{"compound": "thermal ALD of Ir on Ir(100) from Ir(acac)3, then O3", "system": "doses: 10 Pa for 2 s then 100 Pa for 10 s, with 5 s purges, acac: acetylacetonate", "method": "a mean-field microkinetic model on optB88-vdW//rev-vdW-DF2 (worse than guessing on published processes)", "remark": "this model missed its lab check; the model has no sink for the precursor's carbon, so any that stays limits growth; saturation is unsure, as dense layers rebuild the surface; etching; that may be false, as this functional puts deposition too far uphill; the outcome rests on a by-product's vapour pressure, which is very unsure; etching may be this functional's error", "net growth per cycle of iridium at a deposition temperature of 400 °C [atoms/nm²]": -1.2}